Computed values

With hybrid DFT (HSE06), we obtain for CuMo (Amm2) (remark: doubtful: it includes the strain energy of another functional's geometry) a formation energy per atom of 0.38 eV atom⁻¹.

Calculations on MgScZnSn (F-43m) with DFT (PBEsol) yield a formation energy per atom of -0.27 eV atom⁻¹.

Calculations on Ru6Mo2CrSi3 (Immm) with hybrid DFT (HSE06) (remark: doubtful: the cell isn't fully relaxed) yield a formation energy per atom of -0.39 eV atom⁻¹.

With PET-MAD-S 1.6 (machine-learned potential), we obtain for Sn3SiGe4 (Amm2) a formation energy per atom of 0.09 eV atom⁻¹.

With vdW-DF2, we obtain for KSeS7 (Cm) a formation energy per atom of -0.38 eV atom⁻¹.

With mBEEF, we obtain for GaCu2Sr (C2/m) a formation energy per atom of -0.33 eV atom⁻¹.

With DFT (LDA), we obtain for YLaSeTe (R3m) a formation energy per atom of -1.76 eV atom⁻¹.

With DFT (PBEsol), we obtain for Al2Pd3 (I4/mmm) a formation energy per atom of -0.85 eV atom⁻¹.

With BEEF-vdW, we obtain for SnIn5 (Cmmm) a formation energy per atom of 0.01 eV atom⁻¹.

With PET-OMAD-S (machine-learned potential), we obtain for BeCdSn2Bi4 (I-4) a formation energy per atom of 0.16 eV atom⁻¹.

With DFT (LDA), we obtain for ZrAgRbF6 (P312) (remark: doubtful: it relaxed to a cell whose proportions differ from the given one's by over 8%) a formation energy per atom of -3.30 eV atom⁻¹.

With r2SCAN+D3(BJ), we obtain for Zr2S4Br3Cl (P1) a formation energy per atom of -1.58 eV atom⁻¹.

Calculations on Cd2SiO4 (P-3m1) with DFT (PBEsol) yield a formation energy per atom of -1.80 eV atom⁻¹.

Calculations on Ruddlesden-Popper Sr3Fe2O6 (I4/mmm) with BEEF-vdW (remark: not the ground state; doubtful: it includes the strain energy of another functional's geometry) yield a formation energy per atom of -2.23 eV atom⁻¹. In the lab, it shows a formation enthalpy of -684.6 kcal/mol (298 K).

With PET-OMAD-S (machine-learned potential), we obtain for InLa2Si (Amm2) a formation energy per atom of -0.60 eV atom⁻¹.

Calculations on ScMgSi2 (P4/mmm) with hybrid DFT (HSE06) yield a formation energy per atom of -0.30 eV atom⁻¹.

Calculations on In4NAs2P (R3m) with hybrid DFT (HSE06) yield a formation energy per atom of -0.06 eV atom⁻¹.

With hybrid DFT (HSE06), we obtain for Hf3Pd (P4/mmm) a formation energy per atom of -0.37 eV atom⁻¹.

With hybrid DFT (HSE06), we obtain for Pb2C (I-4m2) a formation energy per atom of 1.15 eV atom⁻¹.

Calculations on Ca2AsI (R-3m) with LAK (remark: doubtful: it includes the strain energy of another functional's geometry) yield a formation energy per atom of -1.58 eV atom⁻¹.

Calculations on FrCsAgInCl6 (F-43m) with DFT (PBEsol) yield a formation energy per atom of -1.44 eV atom⁻¹.

Calculations on ZnMg3Se4 (I-42m) with MS-B86bl yield a formation energy per atom of -1.11 eV atom⁻¹.

With PET-OMat-S (machine-learned potential), we obtain for Sc5Te (P4/mmm) a formation energy per atom of -0.32 eV atom⁻¹.

With SevenNet-l3i5 (machine-learned potential), we obtain for ZnSn2O5 (Cmcm) a formation energy per atom of -1.53 eV atom⁻¹.